Computed values

compound	symmetry	system	theory	remark	O 1s core-level shift relative to the same site in the perfect crystal [eV]	O 1s core-level binding energy shift relative to the average over O sites in the perfect crystal [eV]	initial-state O 1s binding-energy shift with respect to the corresponding site in the pristine crystal [eV]	screening contribution to the O 1s binding-energy shift with respect to the corresponding site in the pristine crystal [eV]
InGaZnO4	P2/m	vacancy of In next to interstitial H, Ga and Zn ordered in rows, charge -2, on the In site with 6 O at 2.15 to 2.21 Å, atom: O with 1 H at 0.98 Å, 1 Zn at 2.03 Å and 2 In at 2.23 Å, 1.0 Å from the defect	r²SCAN ΔSCF	such values missed their lab check	1.23	0.99	0.41	0.82